crystal & symmetry & system & functional & remark & result \\
\hline
NbMo7 & P4/mmm & - & MACE-MPA-0 (machine-learned potential) & - & volume 16.0 A^3/atom \\
FeRuN4 & P21212 & - & HSE06 & - & calculated band gap 0.00 eV \\
orthorhombic Cd3PbSeTe3 & No. 25 & - & r2SCAN & - & volume 36.4 A^3/atom \\
tetragonal Br4Cs2Ge & No. 139 & - & r2SCAN & - & C33 32.89 GPa; C44 3.87 GPa; Poisson's ratio ν_H in the Hill approximation 0.306; longitudinal acoustic velocity (polycrystalline average) 2.646 km s⁻¹; v_t (polycrystal) 1.400 km s⁻¹; θ_D^el 136.8 K \\
tetragonal AsPd2Rh2Sb & No. 99 & - & HISS & - & volume 16.2 A^3/atom \\
tetragonal AsAu2ScSe4 & No. 82 & - & PET-OMat-S (machine-learned potential) & - & formation enthalpy -0.36 eV per atom \\
orthorhombic O5TaV & No. 26 & - & PBEsol & - & calculated band gap 1.67 eV \\
hexagonal Al2BaO7Sc2 & No. 176 & under 4.5 GPa & HSE06 & - & bulk modulus B 161 GPa \\
C2H7N3O2 & P-1 & at 2 GPa & r2SCAN+D3(BJ) & - & m_e* 2.90 mₑ \\
orthorhombic C2Fe4GeSc2Si & No. 38 & - & AM05 & doubtful: the average over energy may be far from the value at the Fermi level itself, and can even change the other way & density of states within about 0.2 eV of the Fermi energy 0.920 states/eV per atom \\
trigonal platinum triiodide (PtI3) & No. 150 & - & LDA & doubtful: it relaxed to a cell whose proportions differ from the given one's by over 8% & volume 29.6 A^3/atom \\
hexagonal AlCo3Mo2 & No. 194 & - & LDA & - & density of states within about 0.4 eV of the Fermi energy 1.366 states/eV per atom \\
rhombohedral As4HgIn4S & No. 160 & - & HLE16 & doubtful: the gap is so narrow that the bands may be crossed or inverted & calculated band gap 0.10 eV \\
tetragonal CuLa2Ni & No. 123 & - & PBEsol & - & formation enthalpy -0.14 eV per atom \\
SrCaCuO2F2 & Cmcm & - & PBEsol+DMFT & doubtful: the run may have ended in a false, metastable or unconverged electronic or spin state & largest screened d-shell local moment in the paramagnetic phase 0.324 Bohr magnetons; quasiparticle mass enhancement 1/Z 2.703 \\
Y4H11F & Cm & - & r2SCAN+D3(BJ) & - & formation enthalpy -1.04 eV per atom \\